Relaxed structures from a DFT study of B on Si's site at the Si core of the Frank partial of vacancy type in SiC (P63mc)

They can include metastable forms and reference structures, such as a clean host or a free molecule. Learned potentials proposed many of the starting structures, and made any amorphous part.

The defect in the dipole's cell (BC360Si359, charge -1), relaxed in r2SCAN:
720
Lattice="15.9459 -19.0004 0.0069 16.0182 19.0004 0.1043 0 0 12.3107" pbc="T T T"
Si 19.477 -8.432 0.048
C 21.254 -8.995 0.05
C 14.199 -6.487 0.05
C 19.486 -6.545 0.071
Si 15.987 -5.928 0.068
Si 21.245 -5.86 0.072
C 16.037 -4.058 0.105
C 21.273 -3.998 0.09
C 10.711 -3.707 0.068
Si 17.805 -3.437 0.109
Si 12.552 -3.336 0.104
C 17.881 -1.564 0.15
Si 21.394 -0.922 0.143
C 8.989 2.862 0.12
Si 21.253 3.986 0.147
C 10.688 5.603 0.117
Si 7.117 5.746 0.066
C 21.276 5.85 0.107
C 16.01 5.93 0.124
Si 12.457 6.377 0.12
Si 17.77 6.571 0.116
C 7.127 7.652 0.064
C 12.466 8.254 0.097
C 17.766 8.464 0.091
Si 10.657 8.686 0.086
Si 15.988 9.08 0.091
C 10.66 10.564 0.063
C 12.695 -1.511 0.188
Si 10.984 -0.871 0.237
Si 16.142 -0.936 0.161
C 16.131 0.93 0.194
Si 14.395 1.55 0.208
Si 19.553 1.546 0.223
C 14.296 3.409 0.164
C 19.496 3.419 0.158
Si 10.735 3.745 0.155
Si 16.035 4.056 0.154
C 11.045 0.917 0.295
C 21.289 0.911 0.304
Si 9.224 1.022 0.399
Si 6.351 0.231 1.223
C 4.487 -0.358 1.344
C 25.259 0.457 1.349
C 7.997 -3.316 1.406
C 2.62 -2.901 1.442
Si 4.449 -2.306 1.416
Si 0.778 0.322 1.423
C 16.778 -16.753 1.468
C 18.616 -14.201 1.519
C 13.232 -14.035 1.5
Si 15.029 -13.487 1.512
Si 20.405 -13.518 1.547
C 15.041 -11.568 1.542
C 9.729 -11.098 1.518
Si 13.285 -10.821 1.535
C 7.943 -8.386 1.501
Si 11.514 -8.146 1.538
C 6.163 -5.673 1.476
Si 7.968 -5.223 1.462
Si 25.499 -2.978 1.546
Si 24.234 -1.113 1.536
C 30.883 -0.306 1.534
Si 27.181 0.529 1.474
C 6.347 2.284 1.479
Si 2.659 2.877 1.468
Si 14.947 16.753 1.545
C 20.401 -11.589 1.573
Si 18.608 -10.995 1.561
C 18.6 -9.096 1.58
C 13.266 -8.928 1.554
C 23.924 -8.748 1.599
Si 16.833 -8.455 1.577
Si 22.12 -8.303 1.595
C 16.848 -6.566 1.604
C 22.119 -6.438 1.61
C 11.521 -6.264 1.557
Si 18.617 -5.935 1.613
Si 13.342 -5.831 1.592
Si 23.868 -5.707 1.596
C 18.657 -4.063 1.641
C 13.402 -3.982 1.639
C 23.845 -3.892 1.598
Si 15.189 -3.417 1.65
Si 20.415 -3.403 1.636
Si 9.817 -3.011 1.61
C 29.081 -2.933 1.55
C 27.364 2.523 1.562
Si 29.183 3.026 1.573
Si 8.038 3.306 1.632
Si 23.881 3.789 1.573
C 8.028 5.216 1.618
C 23.933 5.642 1.587
Si 25.753 6.001 1.6
Si 9.777 6.098 1.647
Si 20.416 6.507 1.643
C 9.797 7.98 1.628
Si 7.982 8.376 1.605
C 15.12 8.425 1.635
C 20.416 8.391 1.622
Si 23.993 8.723 1.608
Si 13.324 8.947 1.631
Si 18.653 9.078 1.625
C 13.312 10.846 1.606
C 18.638 10.977 1.606
Si 11.501 11.315 1.593
Si 22.2 11.416 1.602
Si 16.852 11.635 1.603
C 11.481 13.231 1.573
C 16.835 13.557 1.582
Si 13.2 14.094 1.574
Si 18.631 14.174 1.575
C 15.283 -1.553 1.698
C 20.505 -1.543 1.678
Si 13.556 -0.916 1.724
Si 18.746 -0.939 1.691
Si 16.966 1.561 1.732
C 11.681 3.32 1.706
C 16.898 3.438 1.697
C 22.094 3.358 1.691
Si 13.412 3.99 1.697
Si 18.645 4.054 1.691
C 13.371 5.841 1.664
C 18.641 5.931 1.659
Si 15.124 6.538 1.659
C 9.952 -1.18 1.805
C 13.572 0.926 1.757
C 18.703 0.927 1.751
Si 11.832 1.505 1.809
Si 22.174 1.511 1.884
C 8.765 -0.07 2.046
C 7.28 -0.559 2.61
Si 24.48 1.271 2.83
Si 7.177 -2.509 2.899
Si 3.558 0.304 2.916
C 14.038 -16.69 3.003
Si 15.868 -16.098 3.012
C 15.912 -14.171 3.046
Si 12.38 -13.296 3.043
Si 8.846 -7.849 3.04
C 8.832 -5.948 3.018
Si 5.308 -4.947 3.007
C 5.341 -3.003 2.966
C 1.711 -0.325 2.952
C 28.055 -0.267 3.038
C 3.583 2.237 2.998
Si 5.401 2.908 3.026
Si 17.711 -13.556 3.061
C 17.717 -11.636 3.093
C 12.383 -11.381 3.07
Si 15.943 -10.968 3.086
Si 21.265 -10.884 3.121
Si 10.636 -10.568 3.06
C 15.937 -9.072 3.108
C 21.253 -8.998 3.129
C 10.6 -8.676 3.071
Si 14.18 -8.365 3.101
Si 19.476 -8.433 3.126
Si 24.797 -8.038 3.139
C 14.199 -6.487 3.128
C 19.483 -6.547 3.15
C 24.797 -6.17 3.137
Si 15.987 -5.928 3.146
Si 10.662 -5.571 3.095
Si 26.516 -5.259 3.126
C 10.711 -3.707 3.145
Si 23 -3.316 3.131
C 26.486 -3.333 3.113
Si 28.145 -2.337 3.092
C 23.159 -1.419 3.111
Si 29.951 0.354 3.071
C 24.7 3.092 3.095
Si 26.543 3.324 3.11
C 5.381 4.87 3.079
C 26.601 5.249 3.135
Si 7.117 5.746 3.144
Si 23.075 6.326 3.138
C 7.127 7.652 3.142
C 23.076 8.203 3.145
C 10.662 10.567 3.14
C 21.301 10.847 3.143
C 15.969 10.983 3.146
Si 14.166 11.558 3.141
Si 19.534 11.587 3.141
C 14.137 13.497 3.12
C 19.524 13.508 3.119
Si 15.916 14.19 3.116
C 15.888 16.118 3.091
Si 17.714 16.75 3.081
Si 21.241 -5.864 3.151
C 16.037 -4.058 3.182
C 21.258 -3.999 3.172
Si 17.805 -3.437 3.186
Si 12.553 -3.336 3.182
C 17.882 -1.564 3.226
Si 16.142 -0.936 3.238
Si 21.366 -0.916 3.228
C 8.989 2.862 3.198
C 14.296 3.409 3.241
C 19.495 3.422 3.235
Si 10.735 3.745 3.232
Si 21.252 3.988 3.225
Si 16.035 4.057 3.232
C 10.689 5.603 3.195
C 16.01 5.93 3.202
C 21.276 5.851 3.185
Si 12.457 6.377 3.197
Si 17.77 6.571 3.194
C 12.467 8.254 3.175
C 17.766 8.464 3.169
Si 10.659 8.687 3.163
Si 21.32 8.956 3.156
Si 15.988 9.081 3.169
C 12.696 -1.511 3.265
Si 10.984 -0.871 3.314
C 16.131 0.93 3.271
Si 14.395 1.55 3.286
Si 19.545 1.549 3.301
C 11.046 0.917 3.373
C 21.279 0.915 3.383
Si 9.225 1.022 3.476
Si 6.351 0.231 4.3
C 4.487 -0.357 4.421
C 25.257 0.462 4.425
C 16.779 -16.753 4.545
Si 7.968 -5.223 4.539
C 7.997 -3.316 4.483
C 2.618 -2.901 4.52
Si 4.448 -2.306 4.494
Si 0.78 0.323 4.501
Si 2.66 2.877 4.546
C 18.616 -14.201 4.597
C 13.232 -14.035 4.577
Si 15.03 -13.487 4.59
Si 20.405 -13.518 4.625
C 15.042 -11.568 4.62
C 9.73 -11.097 4.596
Si 18.608 -10.996 4.639
Si 13.286 -10.821 4.613
C 13.266 -8.928 4.632
C 7.943 -8.386 4.579
Si 11.514 -8.146 4.616
C 11.521 -6.264 4.634
C 6.163 -5.673 4.553
C 29.099 -2.931 4.643
Si 24.23 -1.105 4.617
C 30.886 -0.305 4.613
Si 27.182 0.53 4.556
C 6.347 2.284 4.556
C 27.364 2.523 4.64
Si 14.958 16.755 4.631
C 20.401 -11.589 4.651
C 18.599 -9.096 4.659
C 23.924 -8.749 4.678
Si 16.832 -8.456 4.655
Si 22.119 -8.305 4.673
C 16.847 -6.567 4.682
C 22.118 -6.438 4.688
Si 18.615 -5.936 4.692
Si 13.343 -5.831 4.67
Si 23.867 -5.709 4.678
C 18.652 -4.064 4.72
C 13.403 -3.982 4.716
C 23.846 -3.89 4.674
Si 15.19 -3.417 4.728
Si 20.405 -3.405 4.719
Si 9.817 -3.011 4.688
Si 25.498 -2.976 4.669
Si 29.184 3.026 4.652
Si 8.038 3.306 4.71
Si 23.88 3.797 4.655
C 8.029 5.216 4.696
C 23.933 5.646 4.666
C 13.371 5.841 4.741
C 18.641 5.932 4.737
Si 25.754 6.003 4.679
Si 9.777 6.098 4.725
Si 15.125 6.538 4.737
Si 20.416 6.507 4.722
C 9.797 7.982 4.706
Si 7.982 8.375 4.683
C 15.121 8.424 4.712
C 20.416 8.391 4.7
Si 23.993 8.722 4.686
Si 13.326 8.946 4.709
Si 18.653 9.078 4.703
C 13.315 10.844 4.685
C 18.637 10.977 4.684
Si 11.505 11.306 4.679
Si 22.2 11.416 4.68
Si 16.851 11.636 4.681
C 11.488 13.219 4.666
C 16.833 13.558 4.66
Si 13.207 14.092 4.658
Si 18.63 14.174 4.653
C 15.285 -1.553 4.776
C 20.495 -1.544 4.762
Si 13.557 -0.916 4.803
Si 18.74 -0.938 4.772
C 13.572 0.926 4.835
C 18.7 0.928 4.83
Si 16.964 1.561 4.81
C 11.681 3.32 4.784
C 16.898 3.439 4.775
C 22.094 3.359 4.769
Si 13.412 3.99 4.775
Si 18.644 4.055 4.77
C 9.952 -1.18 4.883
Si 11.832 1.505 4.886
Si 22.171 1.512 4.961
C 8.765 -0.07 5.124
C 7.28 -0.559 5.687
Si 24.48 1.27 5.916
C 5.341 -3.003 6.044
Si 7.177 -2.509 5.976
C 1.711 -0.325 6.03
Si 3.559 0.304 5.994
C 14.038 -16.69 6.081
Si 15.868 -16.098 6.09
C 15.912 -14.171 6.124
Si 17.711 -13.556 6.139
Si 12.38 -13.297 6.121
C 12.383 -11.381 6.148
Si 10.636 -10.569 6.138
C 10.6 -8.676 6.148
Si 8.846 -7.849 6.118
C 8.832 -5.948 6.096
Si 5.308 -4.947 6.084
C 28.056 -0.267 6.117
Si 29.951 0.354 6.15
C 3.583 2.236 6.076
Si 5.401 2.907 6.104
C 17.717 -11.636 6.171
Si 15.943 -10.968 6.165
Si 21.265 -10.885 6.199
C 15.937 -9.073 6.187
C 21.253 -8.998 6.207
Si 14.18 -8.365 6.179
Si 19.475 -8.433 6.204
Si 24.797 -8.038 6.219
C 14.199 -6.487 6.206
C 19.483 -6.547 6.227
C 24.798 -6.171 6.215
Si 15.987 -5.928 6.224
Si 21.241 -5.864 6.231
Si 10.662 -5.571 6.173
Si 26.516 -5.259 6.219
C 21.258 -4 6.249
C 10.711 -3.707 6.223
Si 23 -3.317 6.217
C 26.486 -3.334 6.218
Si 28.145 -2.337 6.184
C 23.159 -1.419 6.188
C 24.699 3.092 6.174
Si 26.543 3.324 6.19
C 5.381 4.87 6.157
C 26.601 5.249 6.213
Si 7.117 5.746 6.222
Si 23.075 6.325 6.219
C 7.127 7.652 6.22
C 23.076 8.203 6.224
C 17.766 8.464 6.247
Si 10.659 8.687 6.244
Si 21.32 8.955 6.234
Si 15.988 9.081 6.247
C 10.662 10.567 6.223
C 21.301 10.847 6.221
C 15.969 10.983 6.225
Si 14.166 11.558 6.221
Si 19.534 11.587 6.219
C 14.137 13.497 6.202
C 19.524 13.508 6.196
Si 15.916 14.19 6.196
C 15.888 16.118 6.176
Si 17.714 16.75 6.162
C 16.037 -4.058 6.261
Si 17.805 -3.437 6.268
Si 12.553 -3.336 6.259
C 17.882 -1.564 6.309
C 12.696 -1.511 6.343
Si 16.142 -0.936 6.318
Si 21.367 -0.916 6.308
C 8.989 2.862 6.275
C 14.296 3.409 6.319
C 19.495 3.421 6.313
Si 10.735 3.745 6.31
Si 21.252 3.986 6.305
Si 16.035 4.057 6.31
C 10.689 5.603 6.272
C 21.276 5.85 6.263
C 16.01 5.93 6.28
Si 12.457 6.377 6.275
Si 17.77 6.571 6.272
C 12.467 8.254 6.253
Si 10.984 -0.871 6.392
C 16.13 0.93 6.35
Si 14.395 1.55 6.364
Si 19.545 1.549 6.379
C 11.046 0.917 6.451
C 21.278 0.915 6.46
Si 9.225 1.022 6.554
Si 6.351 0.231 7.378
C 4.487 -0.357 7.499
C 25.26 0.456 7.499
C 16.778 -16.753 7.623
C 6.163 -5.673 7.631
Si 7.968 -5.223 7.617
C 7.997 -3.316 7.561
C 2.62 -2.901 7.598
Si 4.449 -2.306 7.572
Si 0.778 0.322 7.579
Si 27.183 0.528 7.637
C 6.347 2.284 7.634
Si 2.659 2.877 7.623
C 18.616 -14.201 7.674
C 13.232 -14.035 7.655
Si 15.029 -13.487 7.668
Si 20.405 -13.518 7.703
C 15.041 -11.568 7.698
C 20.401 -11.589 7.73
C 9.729 -11.098 7.673
Si 18.608 -10.995 7.717
Si 13.285 -10.821 7.691
C 18.6 -9.096 7.737
C 13.266 -8.929 7.71
Si 16.833 -8.455 7.733
C 7.943 -8.386 7.656
Si 11.514 -8.146 7.694
C 11.521 -6.264 7.712
Si 13.342 -5.831 7.747
C 23.845 -3.894 7.75
C 29.082 -2.933 7.736
Si 24.233 -1.115 7.698
C 30.884 -0.306 7.692
C 27.364 2.523 7.717
Si 29.184 3.026 7.73
Si 23.881 3.788 7.738
C 23.934 5.64 7.746
C 16.835 13.557 7.738
Si 13.2 14.094 7.741
Si 18.631 14.174 7.731
Si 14.948 16.753 7.716
C 23.924 -8.748 7.757
Si 22.12 -8.304 7.751
C 16.848 -6.566 7.76
C 22.119 -6.439 7.765
Si 18.617 -5.935 7.771
Si 23.869 -5.708 7.758
C 18.657 -4.063 7.8
C 13.402 -3.982 7.794
Si 15.189 -3.417 7.806
Si 20.415 -3.403 7.803
Si 9.817 -3.011 7.765
Si 25.499 -2.978 7.791
C 20.507 -1.543 7.846
Si 8.038 3.306 7.788
C 22.095 3.355 7.847
Si 18.645 4.054 7.848
C 8.028 5.216 7.774
C 13.371 5.841 7.819
C 18.641 5.931 7.815
Si 25.753 6.001 7.757
Si 9.777 6.098 7.802
Si 15.124 6.538 7.815
Si 20.416 6.507 7.8
C 9.797 7.98 7.784
Si 7.982 8.376 7.762
C 15.12 8.425 7.79
C 20.416 8.391 7.777
Si 23.993 8.723 7.764
Si 13.324 8.947 7.787
Si 18.653 9.078 7.781
C 13.312 10.846 7.764
C 18.638 10.977 7.762
Si 11.501 11.315 7.765
Si 22.2 11.416 7.757
Si 16.852 11.635 7.759
C 11.481 13.231 7.759
C 15.283 -1.553 7.855
Si 13.556 -0.916 7.88
Si 18.747 -0.939 7.853
C 13.572 0.926 7.913
C 18.702 0.927 7.908
Si 16.966 1.561 7.889
C 11.681 3.32 7.862
C 16.898 3.438 7.852
Si 13.412 3.99 7.853
C 9.952 -1.18 7.96
Si 11.832 1.505 7.964
Si 22.176 1.506 8.039
C 8.765 -0.07 8.202
C 7.28 -0.559 8.765
Si 24.484 1.24 9.004
C 5.342 -3.003 9.122
Si 7.177 -2.509 9.054
C 1.711 -0.325 9.108
Si 3.558 0.304 9.072
C 14.038 -16.69 9.159
Si 15.868 -16.098 9.168
C 15.912 -14.171 9.202
Si 17.711 -13.556 9.217
Si 12.379 -13.298 9.199
C 17.717 -11.636 9.248
C 12.382 -11.383 9.225
Si 15.943 -10.968 9.242
Si 10.636 -10.569 9.215
C 10.6 -8.676 9.226
Si 8.846 -7.849 9.195
C 8.832 -5.948 9.174
Si 5.308 -4.947 9.162
C 28.057 -0.264 9.197
Si 29.947 0.352 9.228
C 3.583 2.236 9.154
Si 5.401 2.907 9.181
C 5.381 4.87 9.235
Si 17.715 16.75 9.239
Si 21.266 -10.883 9.278
C 15.937 -9.072 9.264
C 21.254 -8.995 9.286
Si 14.18 -8.365 9.256
Si 19.477 -8.432 9.282
Si 24.797 -8.031 9.299
C 14.199 -6.487 9.284
C 19.486 -6.546 9.305
C 24.798 -6.167 9.295
Si 15.987 -5.928 9.302
Si 21.245 -5.861 9.31
Si 10.662 -5.571 9.25
Si 26.498 -5.216 9.316
C 16.037 -4.058 9.338
C 21.272 -3.999 9.332
C 10.711 -3.707 9.301
Si 17.805 -3.437 9.344
Si 12.552 -3.336 9.337
Si 23.028 -3.32 9.307
Si 28.094 -2.346 9.282
C 23.191 -1.431 9.279
C 24.699 3.073 9.256
Si 26.541 3.319 9.269
C 26.599 5.246 9.29
C 10.688 5.603 9.35
Si 7.117 5.746 9.299
C 21.276 5.849 9.34
Si 23.075 6.325 9.296
Si 17.77 6.571 9.35
C 7.127 7.652 9.298
C 23.076 8.203 9.301
C 12.466 8.254 9.33
C 17.766 8.464 9.324
Si 10.657 8.686 9.321
Si 21.32 8.955 9.312
Si 15.988 9.08 9.325
C 10.66 10.564 9.3
C 21.302 10.847 9.299
C 15.97 10.983 9.302
Si 14.168 11.558 9.299
Si 19.534 11.587 9.296
C 14.141 13.496 9.279
C 19.524 13.508 9.274
Si 15.918 14.189 9.273
C 15.893 16.118 9.252
C 26.406 -3.304 9.392
C 17.882 -1.564 9.385
C 12.695 -1.511 9.421
Si 16.142 -0.936 9.395
Si 21.397 -0.923 9.394
C 16.131 0.93 9.428
Si 14.395 1.55 9.442
C 8.989 2.862 9.353
C 14.296 3.409 9.397
C 19.496 3.419 9.391
Si 10.735 3.745 9.388
Si 21.253 3.985 9.382
Si 16.035 4.056 9.387
C 16.01 5.93 9.357
Si 12.457 6.377 9.353
Si 10.984 -0.871 9.47
C 11.045 0.917 9.528
C 21.286 0.91 9.539
Si 19.551 1.546 9.457
Si 9.224 1.022 9.632
Si 6.351 0.231 10.456
C 7.997 -3.316 10.639
Si 4.45 -2.306 10.649
C 4.487 -0.357 10.577
C 25.276 0.404 10.578
C 16.778 -16.753 10.701
C 13.232 -14.035 10.732
Si 15.029 -13.487 10.745
C 7.943 -8.386 10.734
C 6.163 -5.673 10.709
Si 7.968 -5.223 10.695
C 2.621 -2.901 10.676
Si 0.778 0.322 10.656
Si 27.183 0.526 10.712
C 6.347 2.284 10.712
Si 2.659 2.877 10.701
C 18.616 -14.201 10.752
Si 20.405 -13.518 10.78
C 15.041 -11.568 10.775
C 20.401 -11.589 10.807
C 9.729 -11.099 10.751
Si 18.608 -10.995 10.794
Si 13.285 -10.822 10.769
C 18.6 -9.096 10.814
C 13.266 -8.929 10.787
C 23.925 -8.749 10.833
Si 16.833 -8.455 10.81
Si 22.125 -8.296 10.829
Si 11.514 -8.146 10.771
C 16.848 -6.566 10.837
C 22.128 -6.427 10.843
C 11.521 -6.264 10.79
Si 18.617 -5.935 10.847
Si 13.342 -5.831 10.825
Si 23.882 -5.669 10.833
C 23.935 -3.843 10.829
Si 9.817 -3.011 10.843
B 25.465 -3.009 10.824
C 29.097 -2.934 10.799
Si 24.37 -1.277 10.77
C 30.885 -0.306 10.769
C 27.365 2.523 10.795
Si 29.183 3.026 10.807
Si 23.881 3.788 10.813
C 23.933 5.641 10.822
Si 25.753 6 10.834
Si 7.982 8.377 10.839
Si 23.993 8.722 10.841
C 13.315 10.843 10.841
C 18.638 10.977 10.839
Si 11.504 11.311 10.834
Si 22.2 11.416 10.835
Si 16.853 11.635 10.837
C 11.49 13.216 10.821
C 16.836 13.557 10.815
Si 13.202 14.093 10.813
Si 18.631 14.174 10.808
Si 14.95 16.753 10.786
C 18.656 -4.063 10.876
C 13.402 -3.982 10.872
Si 15.189 -3.417 10.883
Si 20.414 -3.405 10.875
C 15.283 -1.553 10.931
C 20.504 -1.545 10.917
Si 18.748 -0.939 10.927
Si 8.037 3.306 10.865
C 11.681 3.32 10.939
C 16.899 3.438 10.93
C 22.094 3.356 10.925
Si 13.412 3.99 10.931
Si 18.646 4.053 10.925
C 8.028 5.216 10.851
C 13.371 5.841 10.897
C 18.641 5.931 10.892
Si 9.777 6.098 10.88
Si 15.125 6.538 10.892
Si 20.416 6.506 10.877
C 9.796 7.98 10.862
C 15.121 8.423 10.868
C 20.416 8.391 10.855
Si 13.325 8.946 10.864
Si 18.653 9.078 10.859
C 9.952 -1.18 11.038
Si 13.556 -0.916 10.958
C 13.572 0.926 10.991
C 18.704 0.926 10.986
Si 11.832 1.505 11.042
Si 16.967 1.56 10.966
Si 22.184 1.505 11.112
C 8.765 -0.07 11.279
C 7.28 -0.559 11.843
Si 24.48 1.234 12.046
Si 7.177 -2.509 12.132
Si 3.558 0.304 12.149
C 14.037 -16.69 12.236
Si 15.867 -16.099 12.245
Si 5.308 -4.947 12.24
C 26.403 -3.303 12.247
C 5.342 -3.003 12.199
C 1.711 -0.325 12.185
C 3.583 2.236 12.231
C 15.912 -14.171 12.279
Si 17.711 -13.556 12.294
Si 12.379 -13.298 12.276
C 17.717 -11.636 12.326
C 12.382 -11.383 12.303
Si 15.943 -10.968 12.32
Si 10.636 -10.569 12.293
C 15.937 -9.072 12.341
C 10.6 -8.676 12.304
Si 14.18 -8.365 12.334
Si 8.846 -7.849 12.273
C 8.832 -5.948 12.251
Si 10.662 -5.571 12.328
Si 26.498 -5.216 12.34
Si 23.029 -3.317 12.349
Si 28.091 -2.347 12.305
C 23.188 -1.425 12.33
C 28.055 -0.264 12.269
Si 29.945 0.352 12.303
Si 5.401 2.907 12.259
C 24.699 3.07 12.324
Si 26.54 3.318 12.343
C 5.381 4.87 12.312
Si 15.918 14.189 12.349
C 15.893 16.118 12.326
Si 17.715 16.75 12.316
Si 21.266 -10.883 12.353
Si 24.797 -8.031 12.37
C 24.798 -6.167 12.369
C 26.599 5.246 12.368
Si 23.075 6.325 12.372
C 23.076 8.203 12.379
Si 21.32 8.955 12.389
C 21.302 10.847 12.376
C 15.97 10.983 12.38
Si 14.168 11.558 12.374
Si 19.534 11.587 12.374
C 14.141 13.496 12.354
C 19.524 13.508 12.352
